We ran HISS on H interstitial in an amorphous In-Mg mixed oxide (In:Mg = 5:1 by moles of metal) (remark: a learned potential made the glass; not checked against measurements; some of its traps are shallow in r2SCAN, and may ionise in a larger cell) and found that its between-site standard deviation of E<sub>OH</sub> − E<sub>hydride</sub> (charge state -1, OH adjacent to two trapped electrons) is 0.53 eV.

We ran PBEsol on r²SCAN+rVV10 geometries on SrTiO<sub>3</sub> (perovskite, 8 f.u. cell, 2 Na in place of Sr, 2 Ta in place of Ti) (unstressed Cm phase, single quasi-random configuration, pseudocubic frame with a ≤ b ≤ c) (remark: this method missed its lab check) and found that its clamped-ion permittivity ε<sub>∞</sub>,a is 5.71, its high-frequency dielectric constant along b is 5.81 and its clamped-ion dielectric constant in the c direction is 5.81.

We ran DFT-r2SCAN on an O atom (bonded to 2 In and 1 Ga at 1.83 to 2.09 Å) in amorphous In-Ga-Zn-O (In:Ga:Zn = 2:3:1) (defect-free quenched configuration #5) (remark: such values missed their lab check; a learned potential made the glass) and found that its oxygen-17 quadrupolar coupling C_Q is 5.36 MHz and its asymmetry parameter η of the electric field gradient tensor is 0.76.

When a C atom (in C4H13N2Si; bonded to 3 H and N; one of 4 alike) of the adsorbed product of the step O-H* + SiH(NMe2)3 → O-SiH(NMe2)2* + HNMe2 on hydroxylated bixbyite In<sub>2</sub>O<sub>3</sub>(111) surface with 3.4 bridging OH groups per nm² (areal coverage of 0.56 per square nanometer) is calculated with r²SCAN ΔSCF on r²SCAN+rVV10 geometries (remark: its lab check passed, but had no case like this; the product may have lower forms), the BE(C 1s) relative to E<sub>vac</sub> of the surface prior to adsorption (single-line experimental calibration) is 290.14 eV.

When the elementary step Si<sub>3</sub>H<sub>8</sub>* → SiH<sub>3</sub>SiH<sub>2</sub>SiH<sub>2</sub>* + H* on CoSi(100) (Co/Si termination, CO precoverage 3.4 nm⁻²) (1.17 nm² surface supercell) is calculated with harmonic transition-state theory on RPBE//rev-vdW-DF2, the decadic logarithm of the reactive sticking coefficient at 300 °C in the absence of blocking by the layer is 0.0.

When cyclo[CH<sub>2</sub>CH<sub>2</sub>CH<sub>2</sub>CH<sub>2</sub>CH]* → cyclo[CH<sub>2</sub>CH<sub>2</sub>CH<sub>2</sub>CHCH]* + H* on Hf/N-terminated HfN(100) is calculated with r²SCAN+rVV10//rev-vdW-DF2 (remark: the same calculation in rev-vdW-DF2 missed its lab check), the E<sub>TS</sub> − E<sub>IS</sub>, with the adsorbed reactant as initial state is 1.07 eV.

When a substitutional W impurity at the Zr site in m-zirconium dioxide (charge 0, spin 1, about C1 symmetry, nucleus: O with 2 Zr at 2.05 to 2.13 Å and 1 W at 2.06 Å, 2.06 Å from the atom with the most spin) is calculated with PBEsol on HSE06 geometries, the isotropic ¹⁷O hyperfine constant A<sub>iso</sub> is 3.16 MHz, the ¹⁷O anisotropic hfi parameter (A∥ − a)/2 is -2.40 MHz, the ¹⁷O C<sub>Q</sub> is -2.66 MHz and the spin density integrated over the atom's Voronoi cell is 0.087 electrons.

When Al(CH3)2 adsorbed on Al-terminated γ-TiAl(110) precovered with 3.7 CH3CH(CH3)O per nm² (1.37 nm² cell) is calculated with rev-vdW-DF2 (remark: the layer rearranges into a higher form than its reference, and a lower one may exist; the search may have missed a lower arrangement of the layer), the shortest Al_ads–Al_surf distance is 2.89 Å, the minimum adsorbate–surface Al–Ti distance is 3.08 Å, the longest aluminum-carbon bond length in the adsorbate is 2.02 Å and the longest carbon-hydrogen bond length in the adsorbate is 1.11 Å.

We ran DFT-PBEsol on Mo segregated to the coincidence interface between Cu(111) and N-terminated wurtzite AlN(000-1) (one impurity atom per 0.72 nm², near-coincidence match of 13:9 surface cells, in-plane rotation 13.9°, misfit accommodated by straining AlN -2.2% and -2.2%) (remark: the same calculation in r2SCAN missed its lab check; an idealized interface, with no sites tried inside the AlN; the cell's two interfaces act on each other across the thin layer; the fracture surfaces are metastable; the conductor would break within itself first; includes a transfer of charge that parted faces wouldn't have) and found that its Rice-Wang ΔW<sub>sep</sub> per solute, solute retained on the cleaved AlN surface (< 0 embrittling) is -4.12 eV.

We ran r²SCAN+rVV10 on the reaction O-SiH(OH)2* + H2O → O-Si(OH)3* + H2 (co-reactant's ligand exchange; following O-H* + SiH(NMe2)3 → O-SiH(NMe2)2* + HNMe2 and then O-SiH(NMe2)2* + H2O → O-SiH(NMe2)(OH)* + HNMe2 and then O-SiH(NMe2)(OH)* + H2O → O-SiH(OH)2* + HNMe2; the grafted Si is bonded to one O of the surface) on OH-terminated α-cristobalite SiO<sub>2</sub>(101) with 4.9 OH nm⁻² as single silanols (1.63 nm² surface cell) and found that its pre-reaction HOMO level of the slab relative to E<sub>vac</sub> is -8.21 eV, its E<sub>LUMO</sub> of the slab vs. vacuum (before the step) is -1.48 eV and its change in outward dipole moment per cell from the initial surface to the transition state is -0.13 e Å.

When Y-doped layered hexagonal AlN (33.3% of cation sites, layers held flat) (ε<sub>xx</sub> = ε<sub>yy</sub> = +1% referred to the wurtzite phase's (0001) plane, one SQS realization, Al<sub>32</sub>Y<sub>16</sub>N<sub>48</sub>) is calculated with HSE06 on r²SCAN+rVV10 geometries (remark: not checked against measurements), the energy relative to the wz film is 276.0 meV per formula unit.

We ran DFT-HSE06 on a complex of a substitutional Al impurity at the Hf site and an interstitial Cu atom in monoclinic hafnia (space group P2<sub>1</sub>/c, monoclinic) (charge -1, spin 1/2, about C1 symmetry, nucleus: Hf with 7 O at 2.08 to 2.28 Å and 1 Cu at 2.60 Å, 2.6 Å from the atom with the most spin) (remark: hardly checked against measurements for such a metal; this charge is never the stable one; the orbital term is left out, and may be large; the isotropic part lacks core polarization) and found that its ¹⁷⁷Hf HFC principal value A<sub>ii</sub> (lowest in magnitude) is 17.3 MHz, its principal component of A(¹⁷⁷Hf) with the second-largest magnitude is 20.5 MHz and its ¹⁷⁷Hf principal hyperfine coupling constant (largest in magnitude) is 43.1 MHz.

We ran DFT-PBEsol on a freestanding 1.13 nm thick membrane with (111) surface orientation, made of platinum (space group Fm-3m, cubic) (5 atomic planes, ordered array of 7.5 H adatoms per nm² on the upper surface, at 300 K, current flow in the [1-21] direction) (remark: not checked against measurements) and found that its width-normalised Sharvin conductance G<sub>Sh</sub>/W is 25.2 G₀/nm, its ballistic conductance per unit cross-sectional area is 1.73 ×10¹⁵ S/m², its ballistic G/A as a fraction of the bulk value is 0.798, its conductivity ratio σ/σ<sub>bulk</sub> assuming equal, constant relaxation times is 0.560 and its G<sub>bal</sub>/G<sub>bal</sub>,clean along the same crystal direction is 0.920.

We ran DFT-HSE06 on a substitutional Mn impurity at the Ti site in rutile titanium dioxide (total spin moment of 4 μB in the +1 charge state and 3 μB in the 0 charge state) (remark: the same atoms are lower as another defect; depends on the cell's size) and found that its generalized coordinate change ΔQ, charge states +1/0 is 3.65 amu^½ Å and its largest single-atom relaxation between charge states +1 and 0 is 0.25 Å.

We ran PBE0-D3(BJ) on r²SCAN+rVV10 geometries on the reaction Ti-O + HCl → Ti-Cl + H-O of one molecule with one Ti-O bond in amorphous SrTiO3 (at one 1.8 Å bond picked as typical, with the attacked Ti bonded to 4 O, and the leaving O to 1 Ti and 3 Sr at angles of 109°, 114° and 124° to the bond) (remark: a learned potential made the glass) and found that its calculated band gap at Γ of the host cell before the molecule is added is 5.25 eV.

When a Zn atom (bonded to 5 O at 1.96 to 2.25 Å) in a-InGaZnO<sub>4</sub> cooled at a rate of 3 × 10¹² K/s (defect-free quenched configuration #6) is calculated with DFT-r2SCAN (remark: such values missed their lab check; a learned potential made the glass), the ⁶⁷Zn quadrupolar coupling constant C_Q is 11.3 MHz and the asymmetry parameter η of the electric field gradient tensor is 0.77.

We ran harmonic transition-state theory on RPBE//rev-vdW-DF2 on the reaction SiH2I2* → SiHI2* + H* on Ru/Si-terminated CsCl-type RuSi(110) precovered with 6.2 CO per nm² (0.97 nm² cell) and found that its lg(k<sub>rev</sub>/s⁻¹) at 300 °C, site-normalised, unit coverages is 5.5 and its decadic logarithm of the reactive sticking coefficient at 300 °C in the absence of blocking by the layer is -15.7.

When Fe3 cluster on Mo(110) (most favorable adsorption geometry found, cluster unreacted with the surface) is calculated with r²SCAN+rVV10 (remark: this method missed its lab check), the −E<sub>form</sub> per atom of the adsorbed cluster, relative to isolated adatoms (positive = stable) is 0.24 eV, the energy cost of splitting off one atom as an isolated adatom is 0.45 eV, the excess energy per atom relative to the bulk metal is 0.42 eV and the cohesive energy per atom of the adsorbed cluster, including its bonding to the surface, vs. free atoms (positive = bound) is 4.47 eV.

When Si-site Hf at a perfect (undissociated) screw dislocation in silicon (space group Fd-3m, cubic) (Burgers vector 1/2⟨110⟩, line along ⟨110⟩, core structure: glide set, reconstructed with a double period, one defect per 15.4 Å of line) is calculated with DFT-r2SCAN (remark: this method missed its lab check), the binding energy to the dislocation in charge state 0 (positive = attractive) is 1.69 eV.

When an interstitial Fe atom in w-indium nitride (q = +2, 4 unpaired spins) is calculated with r²SCAN + T-matrix (remark: not checked against measurements; the defect's scattering is probably a little low; a charged defect's resonance can depend on the cell's size; leaves out scattering by the defect's spin or reorientation), the lowest resonant phonon-scattering frequency, sharp or broad, from the scattering phase shifts is 4.6 THz.

When the V_Ir–Ar complex in IrAl (space group Pm-3m, cubic) (Ar coordination: 8 Al + 6 Ir) is calculated with DFT-r2SCAN (remark: the real crystal is probably full of vacancies, unlike this ideal one), the d<sub>min</sub>(Ar-Al) is 2.64 Å, the d<sub>min</sub>(Ar-Ir) is 3.06 Å and the d(Ar–V_Ir) with the vacancy at the nearest ideal Ir site is 0.00 Å.

When the band of the O-H stretch of hydrogen-bonded OH bonded to two Al (the lower in wavenumber of 2 such; one mode per cell) at the reacting site after the step O-H* + HfCl4 → O-HfCl3* + HCl on amorphous Al<sub>2</sub>O<sub>3</sub> with a surface OH density of 7.2 nm⁻² (1.1 nm² supercell) is calculated with DFT-PBEsol (remark: one small patch, and a learned potential made the glass; other bonds also changed, which the equation doesn't show; the product may have lower forms), the avg. bond length (stretching bonds) is 1.043 Å.

When Sb diffusing by the vacancy mechanism in zirconium nitride (space group Fm-3m, cubic) (substitutional on the Zr site, paired with a Zr vacancy, chemical potentials limited by the elemental phases or spontaneous vacancy formation, competing compounds neglected) is calculated with RPBE on r²SCAN geometries (remark: the same calculation in r2SCAN missed its lab check; diffusion in real samples may be far faster), the activation energy of diffusion with equilibrium vacancies, Zr-rich is 5.37 eV and the activation energy of diffusion with equilibrium vacancies, N-rich is 3.40 eV.

When a freestanding 0.43 nm thick membrane with (111) surface orientation, made of ruthenium aluminide (space group Pm-3m, cubic) (5 atomic layers thick, Al-terminated top and bottom, current in the [1-21] direction at 300 K) is calculated with PBEsol on rescaled r²SCAN geometries (remark: not checked against measurements; functionals differ widely on its moments), the conductivity ratio σ/σ<sub>bulk</sub> assuming equal, constant relaxation times is 0.308.

We ran DFT-r2SCAN on amorphous oxide of indium and tantalum, metal atomic ratio 5:1 (remark: a learned potential made the glass; not checked against measurements) and found that its 2-fold coordinated O fraction is 6 %, its 3-fold coordinated O fraction is 48 %, its 4-fold coordinated O fraction is 46 % and its 5-fold coordinated O fraction is 0 %.

We ran HSE06-D3(BJ)//r²SCAN+rVV10 on the reaction O-H* + SiH(NMe2)3 → O-SiH(NMe2)2* + HNMe2 (first ligand exchange) on wurtzite ZnO(10-10), hydroxylated with 3.0 nm⁻² terminal OH, 3.0 nm⁻² bridging OH and 3.0 nm⁻² H<sub>2</sub>O (surface cell area 1.34 nm²) (remark: not checked against measurements) and found that its E<sub>ads</sub> before reaction (negative = bound) is -0.81 eV, its reaction energy with both reactants and products at infinite separation is -0.36 eV and its energy of the separated products relative to the separated reactants, at the best site found is -1.15 eV.

We ran LAK on r²SCAN geometries on an O atom (bonded to 1 In, 2 Ga and 1 Zn; to 2 Ga and 1 Zn without the defect; 2.68 Å from the defect) at an O vacancy holding two H (charge +2; as one H on metal and a hydroxyl; the missing O was bonded to 2 Ga and 2 Zn; nearest metals Zn at 1.5 Å, Ga at 1.9 Å, Zn at 2.2 Å, Ga at 2.3 Å and Ga at 3.3 Å) in amorphous In-Ga-Zn-O (In:Ga:Zn = 1:3:2) (remark: such values missed their lab check; a learned potential made the glass; the sign means little, as η is near 1) and found that its oxygen-17 quadrupolar coupling C_Q is 3.17 MHz.

When C_O point defect close to the interface of amorphous HfO<sub>2</sub> on amorphous In<sub>3</sub>GaZn<sub>2</sub>O<sub>8</sub> (at a depth of 0.5 Å in amorphous In<sub>3</sub>GaZn<sub>2</sub>O<sub>8</sub> from interface 1) is calculated with HISS (remark: one site in one model; a metastable level in HSE06; includes a wider rearrangement of the stack; the same calculation in HSE06 missed its lab check), the (+3/+2) charge transition level above the a-In<sub>3</sub>GaZn<sub>2</sub>O<sub>8</sub> VBM is 2.15 eV.

When a substitutional B impurity at the P site in zinc-blende indium phosphide (space group F-43m, cubic) (neutral charge state, spin magnetic moment 2 μ<sub>B</sub>) is calculated with DFT-r2SCAN (remark: rough, as its electronic state depends on the k-points), the nearest-neighbor B–In distance is 2.28 Å and the distance from B to each of its 2nd to 4th closest In neighbours is 2.37 Å.

When an O atom (bonded to 4 Zn; 2.75 Å from the defect) at an O vacancy holding two H (charge +2; as one H on metal and a hydroxyl; the missing O was bonded to 1 Ga and 3 Zn; nearest metals Ga at 1.7 Å, Zn at 2.3 Å, Zn at 2.8 Å, Zn at 3.0 Å and Zn at 3.4 Å) in non-crystalline Ga-Zn oxide of metal composition Ga:Zn = 1:2 is calculated with HSE06 on r²SCAN geometries (remark: such values missed their lab check; a learned potential made the glass), the oxygen-17 quadrupolar coupling C_Q is -1.87 MHz.

When a substitutional Sb impurity at the Mg site in magnesium oxide (space group Fm-3m, cubic) ([defect] = 1×10²⁰ cm⁻³, q = -1, ignoring scattering from mobile carriers) is calculated with PBEsol (partly with r²SCAN force constants) + T-matrix and Boltzmann transport (remark: the same calculation in r2SCAN missed its lab check on dopants that give free carriers; the defect's scattering is probably a little low; may not be converged in the phonon mesh), the thermal conductivity (lattice part, 200 K) is 27.6 W/(m K), the thermal conductivity (lattice part, 400 K) is 20.8 W/(m K) and the thermal conductivity (lattice part, 600 K) is 15.3 W/(m K).

When the oxygen-vacancy–hydrogen complex near the interface of m-HfO<sub>2</sub>(001) grown on a-SiO<sub>2</sub> (2.5 Å inside the m-HfO<sub>2</sub> layer, measured from interface 1) is calculated with HISS (remark: one site in one model; a metastable level in HSE06; includes a wider rearrangement of the stack; the same calculation in HSE06 missed its lab check), the (0/-1) charge transition level above the VBM of monoclinic HfO<sub>2</sub> is 5.13 eV.